Simulation summary

With collision-limit rate theory on CCSD(T)//ωB97X-D3(BJ), we obtain for the vapor-phase conversion of Ti(CH3)Cl3 and AlI3 into Ti(CH3)Cl2I and AlClI2 by exchange of ligands (remark: not checked against measurements; no saddle was found, and the real rate may be far lower) a log10 of an upper bound on the rate constant in cm³ molecule⁻¹ s⁻¹ (100 °C, high-pressure limit) of -9.7, a log10 of an upper bound on the rate constant in cm³ molecule⁻¹ s⁻¹ (200 °C, high-pressure limit) of -9.7, a log10 of an upper bound on the rate constant in cm³ molecule⁻¹ s⁻¹ (300 °C, high-pressure limit) of -9.6 and a log10 of an upper bound on the rate constant in cm³ molecule⁻¹ s⁻¹ (400 °C, high-pressure limit) of -9.6.
Calculations on the vapor-phase conversion of Rh(C2H5)Cl2 and Zn(C2H5)2 into Rh(C2H5)2Cl and Zn(C2H5)Cl by exchange of ligands with collision theory for hard spheres 5 Å across (remark: not checked against measurements; no saddle was found, and the real rate may be far lower) yield a log10 of an upper bound on the rate constant in cm³ molecule⁻¹ s⁻¹ (100 °C, high-pressure limit) of -9.6, a log10 of an upper bound on the rate constant in cm³ molecule⁻¹ s⁻¹ (200 °C, high-pressure limit) of -9.5, a log10 of an upper bound on the rate constant in cm³ molecule⁻¹ s⁻¹ (300 °C, high-pressure limit) of -9.5 and a log10 of an upper bound on the rate constant in cm³ molecule⁻¹ s⁻¹ (400 °C, high-pressure limit) of -9.5.
With collision-limit rate theory on ωB97M-V//ωB97X-D3(BJ), we obtain for the vapor-phase conversion of CuCl and Ga(CH3)3 into Cu(CH3) and Ga(CH3)2Cl by exchange of ligands (remark: not checked against measurements; no saddle was found, and the real rate may be far lower; the pair may be trapped as a complex) a log10 of an upper bound on the rate constant in cm³ molecule⁻¹ s⁻¹ (100 °C, high-pressure limit) of -9.6, a log10 of an upper bound on the rate constant in cm³ molecule⁻¹ s⁻¹ (200 °C, high-pressure limit) of -9.6, a log10 of an upper bound on the rate constant in cm³ molecule⁻¹ s⁻¹ (300 °C, high-pressure limit) of -9.5 and a log10 of an upper bound on the rate constant in cm³ molecule⁻¹ s⁻¹ (400 °C, high-pressure limit) of -9.5.
Calculations on the gas-phase protolysis In(CH3O)2F + CH3OH → In(CH3O)3 + HF with collision-limit rate theory on ωB97M-V//ωB97X-D3(BJ) (remark: this method missed its lab check on rates; no saddle was found, and the real rate may be far lower) yield a log10 of an upper bound on the rate constant in cm³ molecule⁻¹ s⁻¹ (100 °C, high-pressure limit) of -15.7, a log10 of an upper bound on the rate constant in cm³ molecule⁻¹ s⁻¹ (200 °C, high-pressure limit) of -14.6, a log10 of an upper bound on the rate constant in cm³ molecule⁻¹ s⁻¹ (300 °C, high-pressure limit) of -13.9 and a log10 of an upper bound on the rate constant in cm³ molecule⁻¹ s⁻¹ (400 °C, high-pressure limit) of -13.4.
Calculations on the vapor-phase conversion of CuI and SiH2Cl2 into CuH and SiHCl2I by exchange of ligands with collision-limit rate theory on PBE0-D3(BJ)//ωB97X-D3(BJ) (remark: not checked against measurements; no saddle was found, and the real rate may be far lower; a second search found a slower path, over a saddle) yield a log10 of an upper bound on the rate constant in cm³ molecule⁻¹ s⁻¹ (100 °C, high-pressure limit) of -21.5, a log10 of an upper bound on the rate constant in cm³ molecule⁻¹ s⁻¹ (200 °C, high-pressure limit) of -19.0, a log10 of an upper bound on the rate constant in cm³ molecule⁻¹ s⁻¹ (300 °C, high-pressure limit) of -17.3 and a log10 of an upper bound on the rate constant in cm³ molecule⁻¹ s⁻¹ (400 °C, high-pressure limit) of -16.1.